formula  case  theory  remark  result
AB-type thermal ALD of MoSi$_2$ on silicon-terminated hexagonal MoSi$_2$(10-11) (A = MoI$_4$, B = SiH$_2$I$_2$)  doses: 10 Pa for 2 s then 100 Pa for 10 s, with 5 s purges  a mean-field microkinetic model on rev-vdW-DF2 (worse than guessing on published processes)  this model missed its lab check; growth from the precursor alone may be false; saturation is unsure, as dense layers rebuild the surface; self-limited growth, off the film's composition  net growth per cycle of molybdenum at a deposition temperature of 100 °C 0.23 atoms/nm²; net growth per cycle of silicon at a deposition temperature of 100 °C 0.14 atoms/nm²
thermal (plasma-free) ALD of Mo on Mo(111), Mo(CO)₆ + O₂ chemistry  doses: 10 Pa for 2 s then 100 Pa for 10 s, with 5 s purges  a mean-field microkinetic model on RPBE//rev-vdW-DF2 (worse than guessing on published processes)  this model missed its lab check; the model has no sink for the precursor's carbon, so any that stays limits growth; saturation is unsure, as dense layers rebuild the surface; unlimited, CVD-like growth from an endless supply of gas, with solid Mo2C favoured  net growth per cycle of molybdenum at a deposition temperature of 400 °C 36000 atoms/nm²